Simulation summary

When O-site Se (Se_{O}) (next to 2 Ir) in pyrochlore yttrium iridate (substitution level 1/28) is calculated with DFT-r2SCAN, the a-axis length is 10.28 Å, the average distance from the dopant site to its 2 nearest neighbors is 2.268 Å and the per-atom volume change ΔV/V0 is 3.624 %.
We ran DFT-r2SCAN on Ir-site In (In_{Ir}) in Ba₂IrO₄ (space group I4/mmm) (substitution level 1/5) and found that its a-axis length is 4.052 Å, its c lattice constant is 13.33 Å, its average distance from the dopant site to its 6 nearest neighbors is 2.143 Å and its per-atom volume change ΔV/V0 is 1.935 %.
When Se substituting for S (next to 4 Zn) in MgZn5S3Te3 (space group P3m1) (1 in 9) is calculated with DFT-r2SCAN, the a-axis length is 4.120 Å, the c lattice constant is 20.10 Å, the average distance from the dopant site to its 4 nearest neighbors is 2.520 Å and the per-atom volume change ΔV/V0 is 0.721 %.
When Mg-site Re (Re_{Mg}) in magnesium acetylide (space group P4₂/mnm) (substitution level 1/16) is calculated with DFT-HSE06, the a-axis length is 3.916 Å, the c lattice constant is 4.872 Å, the average distance from the dopant site to its 2 nearest neighbors is 2.087 Å and the per-atom volume change ΔV/V0 is -2.150 %.
We ran r²SCAN+rVV10 on RuTlOCl4 (space group C2/m) and found that its a-axis length is 11.90 Å, its cell length b is 3.659 Å, its c lattice constant is 7.074 Å, its mass density is 5.250 g/cm³, its nearest-neighbor distance averaged over all atoms is 2.301 Å and its angle between the a and c axes of the conventional cell is 108.0 deg.
We ran DFT-r2SCAN on Al3GaN4 (space group P3m1) and found that its a-axis length is 3.125 Å and its c lattice constant is 10.07 Å.
When Lu-site Ti (Ti_{Lu}) (7-fold site) in Lu₃TaO₇ (space group C222₁) (substitution level 1/12) is calculated with DFT-HSE06, the a-axis length is 7.367 Å, the cell length b is 10.32 Å, the c lattice constant is 7.339 Å, the average distance from the dopant site to its 7 nearest neighbors is 2.251 Å and the per-atom volume change ΔV/V0 is -1.247 %.
We ran DFT-PBEsol on La-site Ti (Ti_{La}) in LaCO (space group C2/m) (substitution level 1/8) and found that its a-axis length is 6.921 Å, its cell length b is 3.877 Å, its c lattice constant is 6.987 Å, its average distance from the dopant site to its 4 nearest neighbors is 1.992 Å and its per-atom volume change ΔV/V0 is -7.076 %.
We ran DFT-r2SCAN on Ta2InSe2S2 (space group Imm2) and found that its a-axis length is 3.424 Å, its cell length b is 16.05 Å, its c lattice constant is 5.885 Å, its mass density is 7.174 g/cm³, its nearest-neighbor distance averaged over all atoms is 2.591 Å and its shortest interatomic distance d_min is 2.444 Å.
When P-site As (As_{P}) in KNa₂Au₃P₂ (space group R3̄m) (substitution level 1/16) is calculated with DFT-r2SCAN, the a-axis length is 5.888 Å, the c lattice constant is 18.76 Å, the average distance from the dopant site to its 3 nearest neighbors is 2.526 Å and the per-atom volume change ΔV/V0 is 0.206 %.
We ran DFT-PBEsol on LiSr₃TaO₆ (space group R3̄c) and found that its a-axis length is 9.747 Å and its c lattice constant is 11.13 Å.
When Ti-site Mg (Mg_{Ti}) in CaTi₂O₄ (space group Cmcm) (substitution level 1/12) is calculated with DFT-r2SCAN, the a-axis length is 3.066 Å, the cell length b is 9.714 Å, the c lattice constant is 10.02 Å, the average distance from the dopant site to its 6 nearest neighbors is 2.074 Å and the per-atom volume change ΔV/V0 is -0.214 %.
We ran DFT-r2SCAN on AgCuAl₂Te₄ (space group I4̄2m) and found that its a-axis length is 6.092 Å, its c lattice constant is 12.47 Å, its mass density is 5.279 g/cm³, its nearest-neighbor distance averaged over all atoms is 2.618 Å and its mean bond length at the Al site for 4-fold coordination is 2.656 Å.
We ran DFT-HSE06 on Mg-site Au (Au_{Mg}) in dicalcium magnesium disilicate (space group P4̄2₁m) (substitution level 1/4) and found that its a-axis length is 7.907 Å, its c lattice constant is 5.020 Å, its average distance from the dopant site to its 4 nearest neighbors is 2.174 Å and its per-atom volume change ΔV/V0 is 2.139 %.
When VSnSSe₃ (space group Pm) is calculated with r²SCAN+D3(BJ), the a-axis length is 5.923 Å, the cell length b is 3.575 Å, the c lattice constant is 6.486 Å, the mass density is 5.303 g/cm³, the nearest-neighbor distance averaged over all atoms is 2.494 Å and the angle between the a and c axes of the conventional cell is 90.16 deg.
When Au-site Ge (Ge_{Au}) in L12 Au₃Cu (substitution level 1/24) is calculated with DFT-r2SCAN, the a-axis length is 4.010 Å, the average distance from the dopant site to its 12 nearest neighbors is 2.827 Å and the per-atom volume change ΔV/V0 is -0.145 %.
We ran HSE06+D3 on bismuth selenoiodide (space group P2₁/m) and found that its a-axis length is 6.931 Å, its cell length b is 4.231 Å, its c lattice constant is 7.532 Å, its mass density is 6.245 g/cm³, its nearest-neighbor distance averaged over all atoms is 2.931 Å and its angle between the a and c axes of the conventional cell is 92.73 deg. In the lab, BiSeI (Pnma) shows a density of 7.16 g/cm³ (298 K, X-ray).
When Cl-site Br (Br_{Cl}) in Ba₂AuO₂Cl (space group R3̄m) (substitution level 1/7) is calculated with DFT-r2SCAN, the a-axis length is 4.321 Å, the c lattice constant is 29.13 Å, the average distance from the dopant site to its 12 nearest neighbors is 3.597 Å and the per-atom volume change ΔV/V0 is 0.634 %.
When ordered In₀.₇₅Ga₀.₂₅P₀.₂₅As₀.₇₅ (space group P1) is calculated with DFT-r2SCAN, the a-axis length is 4.203 Å, the cell length b is 7.285 Å, the c lattice constant is 7.286 Å, the mass density is 5.286 g/cm³, the nearest-neighbor distance averaged over all atoms is 2.517 Å and the mean bond length at the P site for 4-fold coordination is 2.535 Å.
When Si substituting for Ge in Co2AlGe (space group P4/mmm) (1 in 8) is calculated with DFT-r2SCAN, the a-axis length is 3.812 Å, the c lattice constant is 3.122 Å, the average distance from the dopant site to its 12 nearest neighbors is 2.512 Å and the per-atom volume change ΔV/V0 is -0.738 %.
When Ni4AuGa3 (space group P4/mmm) is calculated with DFT-r2SCAN, the a-axis length is 3.934 Å and the c lattice constant is 6.430 Å.
We ran DFT-r2SCAN on Au-site Pt (Pt_{Au}) (next to 6 Bi and 2 Cu) in Au₂Cu₄Sn₃Bi₃ (space group P3m1) (substitution level 1/6) and found that its a-axis length is 4.336 Å, its c lattice constant is 15.70 Å, its average distance from the dopant site to its 8 nearest neighbors is 2.813 Å and its per-atom volume change ΔV/V0 is -0.682 %.
We ran DFT-PBEsol on Te-site Se (Se_{Te}) (next to 2 Pb and 4 Sn) in PbSnSTe (space group P1) (substitution level 1/8) and found that its a-axis length is 4.284 Å, its cell length b is 7.351 Å, its c lattice constant is 7.533 Å, its average distance from the dopant site to its 6 nearest neighbors is 3.037 Å and its per-atom volume change ΔV/V0 is -1.041 %.
When Cu-site Zn (Zn_{Cu}) (site 1 of 2) in MnPtCu₂ (space group I4̄m2) (substitution level 1/16) is calculated with DFT-r2SCAN, the a-axis length is 3.797 Å, the c lattice constant is 7.350 Å, the average distance from the dopant site to its 12 nearest neighbors is 2.672 Å and the per-atom volume change ΔV/V0 is 0.538 %.
We ran DFT-PBEsol on a (001)-oriented film of Zr₃Au₂Zn₄ (~14 Å slab cut parallel to the {10-11} planes of the hexagonal parent structure) and found that its a-axis length is 4.477 Å, its cell length b is 9.699 Å, its nearest-neighbor distance averaged over all atoms is 2.662 Å and its thickness d from the bottommost to the topmost atom is 12.20 Å.
We ran DFT-r2SCAN on Hf2Ir (space group I4/mmm) and found that its a-axis length is 3.237 Å, its c lattice constant is 10.62 Å, its mass density is 16.40 g/cm³, its nearest-neighbor distance averaged over all atoms is 2.826 Å and its shortest interatomic distance d_min is 2.826 Å.
When Pd-site Pt (Pt_{Pd}) in LaPdGa (space group P6̄m2) (doped with 8.33% platinum) is calculated with DFT-r2SCAN, the a-axis length is 4.466 Å, the c lattice constant is 3.998 Å, the average distance from the dopant site to its 3 nearest neighbors is 2.576 Å and the per-atom volume change ΔV/V0 is 0.053 %.
When Pt-site Na (Na_{Pt}) in PtIn₂ (space group Fm3̄m) (substitution level 1/8) is calculated with DFT-r2SCAN, the a-axis length is 6.477 Å, the average distance from the dopant site to its 8 nearest neighbors is 2.995 Å and the per-atom volume change ΔV/V0 is 3.459 %.
When Ca-site Mg (Mg_{Ca}) (7-fold site) in Ca₅Ir₃O₁₂ (space group P6̄2m) (substitution level 1/10) is calculated with DFT-r2SCAN, the a-axis length is 9.327 Å, the c lattice constant is 3.183 Å, the average distance from the dopant site to its 7 nearest neighbors is 2.263 Å and the per-atom volume change ΔV/V0 is -1.488 %.
We ran DFT-r2SCAN on Sn-site As (As_{Sn}) in A15 V₃Sn (substitution level 1/8) and found that its a-axis length is 4.908 Å, its average distance from the dopant site to its 12 nearest neighbors is 2.653 Å and its per-atom volume change ΔV/V0 is -1.630 %.
We ran DFT-r2SCAN on lithium indium selenide (space group I4₁/amd) and found that its a-axis length is 5.615 Å and its c lattice constant is 11.18 Å.
We ran DFT-r2SCAN on Mo₃Co (space group Pm3̄n) and found that its a-axis length is 4.879 Å, its mass density is 9.918 g/cm³, its nearest-neighbor distance averaged over all atoms is 2.511 Å and its mean bond length at the Co site for 12-fold coordination is 2.727 Å.